Simulation summary

| compound | space group | functional | result |
|---|---|---|---|
| Sr2MgPd4Si3 | P-4m2 | r2SCAN | average net Bader charge per Sr atom 1.39 e; average net Bader charge per Mg atom 1.51 e; average net Bader charge per Pd atom -1.10 e; average net Bader charge per Si atom 0.04 e |
| VCoPt₃ | C2/c, monoclinic | r2SCAN | average net Bader charge per V atom 1.37 e; average net Bader charge per Co atom 0.50 e; average net Bader charge per Pt atom -0.62 e |
| CrRu₅Ga₄ | P4/mmm, tetragonal | r2SCAN | average net Bader charge per Cr atom 0.90 e; average net Bader charge per Ru atom -0.62 e; average net Bader charge per Ga atom 0.54 e |
| triiron nitride | C222₁, orthorhombic | r2SCAN | average net Bader charge per Fe atom 0.50 e; average net Bader charge per N atom -1.49 e |
| ScHfPTe | R3m, rhombohedral | r2SCAN | average net Bader charge per Sc atom 1.53 e; average net Bader charge per Hf atom 1.71 e; average net Bader charge per P atom -2.02 e; average net Bader charge per Te atom -1.22 e |
| Ba₂SnP₂ | P2₁/c, monoclinic | r²SCAN+rVV10 | average net Bader charge per Ba atom 1.33 e; average net Bader charge per Sn atom 0.20 e; average net Bader charge per P atom -1.42 e |
| B13C2 | R-3m | r2SCAN | average net Bader charge per B atom 0.41 e; average net Bader charge per C atom -2.64 e |
| NbVPd₄ | Pmmm, orthorhombic | r2SCAN | average net Bader charge per Nb atom 1.25 e; average net Bader charge per V atom 1.13 e; average net Bader charge per Pd atom -0.60 e |
| Rb₃Ce₂CdS₆ | C2/m, monoclinic | r²SCAN+rVV10 | average net Bader charge per Rb atom 0.80 e; average net Bader charge per Ce atom 1.97 e; average net Bader charge per Cd atom 1.02 e; average net Bader charge per S atom -1.22 e |
| Au₆GaSn | R-3, rhombohedral | r2SCAN | average net Bader charge per Au atom -0.28 e; average net Bader charge per Ga atom 0.82 e; average net Bader charge per Sn atom 0.88 e |
| hcp indium | - | r2SCAN | average net Bader charge per In atom 0.00 e |
| C₂₀H₃₂Cl₂MnN₄O₁₂ | P-1, triclinic | r²SCAN+rVV10 | average net Bader charge per N atom -0.72 e; average net Bader charge per H atom 0.38 e; average net Bader charge per Mn atom 1.60 e; average net Bader charge per C atom 0.17 e; average net Bader charge per O atom -1.07 e; average net Bader charge per Cl atom -0.76 e |
| HgMo₆S₈ Chevrel phase | - | r2SCAN | average net Bader charge per Hg atom 0.61 e; average net Bader charge per Mo atom 1.04 e; average net Bader charge per S atom -0.86 e |
| RbRa₂IO₆ | R-3, rhombohedral | r2SCAN | average net Bader charge per Rb atom 0.84 e; average net Bader charge per Ra atom 1.66 e; average net Bader charge per I atom 3.60 e; average net Bader charge per O atom -1.30 e |
| Y₈AuTe₄Se₃ | R-3m, rhombohedral | r²SCAN+rVV10 | average net Bader charge per Y atom 1.70 e; average net Bader charge per Au atom -2.67 e; average net Bader charge per Te atom -1.48 e; average net Bader charge per Se atom -1.67 e |
| ZrTaFe | Amm2, orthorhombic | r2SCAN | average net Bader charge per Zr atom 1.26 e; average net Bader charge per Ta atom -0.34 e; average net Bader charge per Fe atom -0.92 e |